Simulation summary

Ag<sub>2</sub>KS<sub>4</sub>Sb (I-42m) by DFT-r2SCAN → heat of formation -0.49 eV/atom
CoS<sub>8</sub>Sn<sub>2</sub>Ta (P1) by r2SCAN+rVV10 → heat of formation -0.63 eV/atom